brucite MgO₂H₂ (No. 164) by r2SCAN+rVV10 → calculated density 2.47 g/cm3, energy above the convex hull of competing phases -21 meV atom⁻¹, cohesive energy 4.35 eV/atom; vs measured: density = 2.36 g/cm³ (brucite), cohesive energy = 2005.9 kJ/mol (enthalpy of atomisation at 298 K)
CsI5 (Cmcm) by r2SCAN+rVV10 → cell volume per atom 46.3 A^3/atom
Cd₂Ca₂Te₃Se (No. 5) by r2SCAN+rVV10 → cell volume per atom 36.9 A^3/atom
Hf₂YB₆ (0001) (No. 191) by GGA-PBEsol → surface energy γ 2.97 J/m²
NbMn₂S₆ (No. 12) by r2SCAN+rVV10 → elongation of the Wulff shape 1.243, flatness of the crystal's equilibrium form 2.8, surface area fraction of the dominant form on the equilibrium crystal shape 56 %, mean specific surface energy of the Wulff polyhedron 0.34 J/m², ΔEf (5 nm particle) -0.831 eV/atom, ECS sphericity 0.75
Ta₃NiBi₁₂O₂₈ (No. 1) by HSEsol → cell volume per atom 14.1 A^3/atom
BaPdO3 (Pm-3m) by r²SCAN → formation enthalpy -1.48 eV/atom
AgSrGe₂ (No. 63) by r²SCAN → calculated band gap 0.00 eV
GaCu₂BSe₄ (No. 82) by a learned potential, on slabs that it relaxed and DFT didn't → ⟨γ⟩_Wulff (MLIP-relaxed slabs, not DFT-relaxed) 0.56 J/m², relative area of the predominant {hkl} family on the equilibrium crystal shape (ECS), from MLIP-optimized slabs without DFT reoptimization 43 %, Wulff shape flatness (MLIP-relaxed slabs, no DFT relaxation) 1, elongation of the equilibrium crystal shape from slabs relaxed with a machine-learned potential rather than DFT 1.23, Wulff shape sphericity (MLIP-relaxed slabs, no DFT relaxation) 0.924
Ga2SiTe (I-42d) by HSE → calculated smallest direct gap 1.57 eV, bandgap calculated with spin–orbit coupling (SOC) 1.29 eV
BaPdGe2 (Cmcm) by r2SCAN+rVV10 → incompressibility 71 GPa
Sc2OsSn (Fm-3m) by r2SCAN+rVV10 → cell volume per atom 18.7 A^3/atom